DFT results

| Crystal | Space group | System | Theory | Remark | Result |
|---|---|---|---|---|---|
| Mg2Ir2Ga3 | C2/m | -1.2% biaxial strain in the (001) plane | PBEsol | - | density of states within about 0.2 eV of the Fermi level 0.361 states/eV per atom; mean in-plane stress, positive in tension -1.727 GPa |
| HfZrSiO6 | P3m1 | on the lattice of HfZrTiO6 | r2SCAN | - | mean distance to the nearest neighbour 2.015 Å; mean distance from the Si site to its 8 nearest neighbours 2.031 Å |
| Ca2MgO3 | P-3m1 | - | r2SCAN | - | hole mass (harmonic mean over directions) 0.935 m_e; shear modulus (Hill average) 82.86 GPa; Young's modulus (Hill average) 204.8 GPa; elastic constant C11 229.2 GPa; elastic constant C12 83.45 GPa |
| Ca4PtAg | C2/c | - | PET-OMat-S (machine-learned potential) | - | bulk modulus 28 GPa |
| ScPtNiGa | P63mc | - | HSE06 | - | density of states within about 0.2 eV of the Fermi level 0.501 states/eV per atom |
| RuIrCo | P3m1 | - | TM | - | magnetic moment 0.58 μB per atom |
| HfCr6P4 | P-6m2 | - | PBEsol | - | lowest optical phonon at the zone centre (negative if imaginary) 90.93 cm⁻¹ |
| RbCuSi2 | P42/mmc | - | r2SCAN | doubtful | hole mass (harmonic mean over directions) 0.466 m_e |
| BaMgZn2 | R3m | +2% uniaxial strain along [0001] | r²SCAN+SOC | - | density of states within about 0.2 eV of the Fermi level 0.704 states/eV per atom; mean Fermi velocity 4.208 10⁵ m/s; energy relative to the unstrained cell 1.656 meV/atom; uniaxial stress, positive in tension 0.897 GPa |
| ordered Cd0.75Hg0.25S | Amm2 | -1.5% biaxial strain in the (010) plane | v2-sregTM | - | median energy of the optical transitions 5.294 eV |
| Pb3Sn2CdS6 | C2/m | - | HSE06 | - | volume 25.0 Å³ per atom |
| VMnIrNi | Pmmm | - | WC | doubtful | orbital moment of the most magnetic element 0.028 μB |